{"formula": "zinc-blende GaP", "case": "Zn–O complex (Zn_Ga–O_P), charge -1, spin 1/2, about Cs symmetry, nucleus: P with 4 Ga at 2.35 to 2.38 Å, 2.38 Å from the atom with the most spin, mean of 2 alike", "xc": "HSE06 hybrid DFT", "remark": "this charge is never the stable one; the isotropic part lacks core polarization", "principal ³¹P hyperfine value (smallest in size) [MHz]": 97.4, "principal ³¹P hyperfine value (middle in size) [MHz]": 102, "principal ³¹P hyperfine value (largest in size) [MHz]": 143}
{"formula": "ZB InP", "case": "H interstitial defect, charge 0, spin 1/2, about C3v symmetry, nucleus: P with 4 In at 2.55 to 2.56 Å, 6.49 Å from the atom with the most spin, mean of 3 alike", "xc": "HSE06 hybrid DFT", "remark": "this charge is never the stable one; the isotropic part lacks core polarization", "principal ³¹P hyperfine value (smallest in size) [MHz]": 37.5, "principal ³¹P hyperfine value (middle in size) [MHz]": 38.1, "principal ³¹P hyperfine value (largest in size) [MHz]": 52.2}